DFT results

* (2,4-dimethylpentadienyl)(ethylcyclopentadienyl)ruthenium adsorbed on bare Cu2O(111), undissociated, 0.81 molecules/nm²: r2SCAN+rVV10 (remark: the surface is metastable, as it has a lower form) d_min(Ru_ads-Cu_surf) 2.71 angstrom, d_min(C_ads-Cu_surf) 2.09 angstrom, largest Ru-C bond length change upon adsorption 0.140 angstrom, largest C-H bond length change upon adsorption 0.011 angstrom